At the r2SCAN+rVV10 level, SrMg2Bi2 (P-3m1) shows a 298 K rms displacement ⟨u_c²⟩^(1/2) of strontium atoms of 0.111 angstrom, a square root of the mean-square displacement (MSD) of Sr along an axis normal to c at 298 K of 0.113 angstrom, a 298 K rms displacement ⟨u_c²⟩^(1/2) of magnesium atoms of 0.116 angstrom, a square root of the mean-square displacement (MSD) of Mg along an axis normal to c at 298 K of 0.118 angstrom, a 298 K rms displacement ⟨u_c²⟩^(1/2) of bismuth atoms of 0.102 angstrom and a square root of the mean-square displacement (MSD) of Bi along an axis normal to c at 298 K of 0.101 angstrom.
According to HSE06 hybrid DFT, free holes in rhombohedral KS2Tb (R-3m, No. 166) has a Seebeck coefficient (1e+18 cm⁻³ doping, 600 K) of 652 μV K⁻¹, a Seebeck coefficient (1e+19 cm⁻³ doping, 600 K) of 454 μV K⁻¹, a Seebeck coefficient (1e+20 cm⁻³ doping, 600 K) of 260 μV K⁻¹ and a Seebeck coefficient (1e+21 cm⁻³ doping, 600 K) of 101 μV K⁻¹.
According to r2SCAN meta-GGA, monoclinic O6Sc3Y (P21/m, No. 11) (at a temperature of 600 K) has an a-axis lattice thermal conductivity of a single 100 nm grain of 2.5 W/(m K), a κL along b in a single 100 nm grain of 4.4 W/(m K) and an intragrain lattice thermal conductivity along c for a grain size of 100 nm of 2.9 W/(m K).
At the r2SCAN meta-GGA level, Li2Nb2SeS3 (P3m1) (at 300 K) shows a median mean free path Λ of thermal energy carriers of 25 nm, a median speed of heat-carrying phonons of 3.0 km s⁻¹ and a median lifetime of the phonons responsible for heat conduction of 10 ps.